{"compound": "HfRh6SiP3", "space_group": "P-6", "system": "C substituting for P, 11.1% C", "method": "TASK", "density of states within about 0.4 eV of the Fermi level [states/eV per atom]": 0.391}
{"compound": "CoCu₂Ni", "space_group": "#10", "system": "Zn dopant on a Cu site (Zn_Cu) (next to 2 Co, 6 Cu and 4 Ni), 25% Zn substitution", "method": "AM05", "density of states within about 0.4 eV of the Fermi level [states/eV per atom]": 0.964, "spin polarisation near the Fermi level [%]": -49.00, "net spin moment of the cell [μB]": 3.286, "largest spin moment on one atom [μB]": 1.434}
{"compound": "PtPd5As", "space_group": "P4/mmm", "system": "Al substituting for As, 1 in 4", "method": "r2SCAN+SOC", "density of states within about 0.4 eV of the Fermi level [states/eV per atom]": 0.725}
{"compound": "Ga₄NiPd₃", "space_group": "#146", "method": "r2SCAN meta-GGA", "density of states within about 0.4 eV of the Fermi level [states/eV per atom]": 0.305}
{"compound": "Ga₃LaMg₉", "space_group": "#2", "system": "In dopant on a Mg site (In_Mg) (12-fold site), substituted fraction x = 1/18", "method": "DFT (PBEsol)", "density of states within about 0.4 eV of the Fermi level [states/eV per atom]": 0.416}
{"compound": "Ca₂P₃Pd₂Pt₂", "space_group": "#119", "system": "neutral Pd-on-P antisite defect (Pd_P) (4-fold site), supercell of 36 atoms", "method": "DFT (PBEsol)", "remark": "doubtful: it relaxed to a cell whose proportions differ from the given one's by over 8%", "density of states within about 0.4 eV of the Fermi level [states/eV per atom]": 0.389}
{"compound": "Zr3PdZn8", "space_group": "Cm", "method": "DFT (PBEsol)", "density of states within about 0.4 eV of the Fermi level [states/eV per atom]": 0.599}
{"compound": "NbS₅Te₃V₂W", "space_group": "#6", "method": "SCAN+rVV10", "density of states within about 0.4 eV of the Fermi level [states/eV per atom]": 0.344, "spin polarisation near the Fermi level [%]": -45.49, "largest spin moment on one atom [μB]": 1.293}
{"compound": "ScMnGe", "space_group": "P31m", "system": "neutral C interstitial, 27-atom cell", "method": "DFT (PBEsol)", "density of states within about 0.4 eV of the Fermi level [states/eV per atom]": 0.637, "spin polarisation near the Fermi level [%]": -24.98, "net spin moment of the cell [μB]": 16.63, "largest spin moment on one atom [μB]": 2.403}
{"compound": "Zr2NbSe6", "system": "Te substituting for Se (next to 1 Nb and 2 Zr) in a sheet, 1 in 18", "method": "MS0", "density of states within about 0.4 eV of the Fermi level [states/eV per atom]": 0.422}
{"compound": "B₂CrTa₂", "space_group": "#127", "method": "DFT (PBEsol)", "density of states within about 0.4 eV of the Fermi level [states/eV per atom]": 0.299}
{"compound": "S₈TiVZr₂", "space_group": "#10", "system": "Se dopant on a S site (Se_S) (site 4 of 4), substituted fraction x = 1/16", "method": "rVV10", "density of states within about 0.4 eV of the Fermi level [states/eV per atom]": 0.297, "spin polarisation near the Fermi level [%]": 66.40, "net spin moment of the cell [μB]": 2, "largest spin moment on one atom [μB]": 1.282}
{"compound": "PtCoO2", "space_group": "R-3m", "method": "HSE06 hybrid DFT", "remark": "doubtful", "density of states within about 0.4 eV of the Fermi level [states/eV per atom]": 0.081}
{"compound": "η-carbide CCr₃Nb₃", "system": "Sc dopant on a Nb site (Sc_Nb), substituted fraction x = 1/12", "method": "r2SCAN meta-GGA", "density of states within about 0.4 eV of the Fermi level [states/eV per atom]": 0.720}
{"compound": "C₃Nb₅W", "space_group": "#156", "system": "Mo dopant on a W site (Mo_W), substituted fraction x = 1/4", "method": "r2SCAN+rVV10", "density of states within about 0.4 eV of the Fermi level [states/eV per atom]": 0.393}
{"compound": "LaPtSn", "space_group": "#157", "system": "neutral La-site vacancy (V_La), supercell of 27 atoms", "method": "DFT (PBEsol)", "density of states within about 0.4 eV of the Fermi level [states/eV per atom]": 0.411}